## copper niobium oxide Cu2Nb4O11 (space group C2/m)
r2SCAN+rVV10 results
atomic volume: 13.7 Å³/atom

## KGe3P3 (space group Pmc21)
SevenNet-l3i5 (machine-learned potential) results
atomic volume: 25.7 Å³/atom

## Pt6Li6Zn2SnGe (space group Fmm2)
LDA (VWN) results
DOS near E_F (about ±0.4 eV): 0.393 states/eV per atom

## Ge7Si (space group Pmn21)
PBEsol results
θ_D from elastic constants: 363.0 K

## Sc2PBr (space group Fmmm), at 3 GPa
PBEsol results
DOS near E_F (about ±0.2 eV): 0.569 states/eV per atom

## GeTi3O8 (space group P312), -3% uniaxial strain along [0001]
PET-OMat-S+D3(BJ) (machine-learned potential) results
remark: without LO-TO splitting
maximum zone-center phonon frequency (no LO-TO splitting): 1035 cm⁻¹

## W2CGe (space group R-3m)
PET-OMAD-S (machine-learned potential) results
remark: doubtful: it relaxed to a cell whose proportions differ from the given one's by over 8%
C11: 180.9 GPa
C12: 216.3 GPa
C13: 238.4 GPa
C33: 429.8 GPa
C44: 1.75 GPa

## strontium hafnium zirconium oxide Sr3HfZr2O9 (space group P4/mmm), +2% uniaxial strain along [001], other dimensions held
revTPSS results
m_h* (harmonic average over directions): 1.306 m₀
strain energy E_s: 5.188 meV per atom
uniaxial stress (+ tensile, − compressive): 6.175 GPa

## scandium orthoniobate (space group P21/c)
MACE-MPA-0 (machine-learned potential) results
bulk modulus K: 197 GPa

## WC-type ZrS (space group P-6m2)
PBEsol results
remark: doubtful
DOS near E_F (about ±0.2 eV): 0.121 states/eV per atom

## VAg3 intermetallic (space group Pm-3m)
MACE-MPA-0 (machine-learned potential) results
atomic volume: 17.7 Å³/atom

## zirconium tantalum nitride ZrTa2N3 (space group C2/m)
MACE-MPA-0 (machine-learned potential) results
bulk modulus K: 304 GPa

## NaTi2CSb (space group P4/mmm)
PBE results
DOS near E_F (about ±0.2 eV): 0.816 states/eV per atom

## Hf2SnGeO8 (space group Cmmm), +0.5% biaxial strain in the (001) plane
MACE-MPA-0 (machine-learned potential) results
atomic volume: 12.0 Å³/atom

## indium(II) sulfide (space group P63/mmc), started as NiAs type
r2SCAN+rVV10 results
enthalpy of formation: -0.57 eV atom⁻¹
expt.: InS (Pnnm): formation enthalpy -133.9 kJ/mol (298 K)

## Cd4S3Se (space group R-3m)
PBEsol results
remark: doubtful
DOS near E_F (about ±0.2 eV): 0.092 states/eV per atom

## WSSe (space group P-6m2)
PBE+D3(BJ) results
atomic volume: 18.6 Å³/atom

## CaNi5 intermetallic (space group P6/mmm)
PBEsol results
atomic volume: 13.2 Å³/atom

## hcp Cu (space group P63/mmc)
PET-OMat-S (machine-learned potential) results
softest optical mode frequency at q = 0 (negative if unstable): 101.6 cm⁻¹

## NiAs-type nickel bismuthide
r2SCAN results
DOS near E_F (about ±0.2 eV): 0.621 states/eV per atom
Fermi-surface average of v_F: 6.408 10⁵ m/s

## V3Fe (space group Fm-3m), on the lattice of V3Mo
PBEsol results
remark: without LO-TO splitting
maximum zone-center phonon frequency (no LO-TO splitting): 256 cm⁻¹

## wurtzite cadmium monoxide
PET-OMat-S (machine-learned potential) results
bulk modulus K: 92 GPa
expt.: CdO (halite, Fm-3m): bulk modulus 148 GPa (static compression)

## lead bismuth tin oxide PbBi2SnO6 (space group R32), at 5 GPa
PBEsol results
unit-cell edge length a: 6.059 Å
unit-cell parameter c: 14.75 Å
density: 8.923 g/cm^3
mean distance to the closest neighbouring atom: 2.122 Å
minimum first-shell distance around Bi: 2.221 Å
largest Bi–ligand distance in the first coordination shell: 2.415 Å

## tin oxide Sn5O6 (space group P21/c), +1.2% uniaxial strain along [001]
PBE0 results
computed smallest valence-to-conduction band gap at the same k-point: 3.215 eV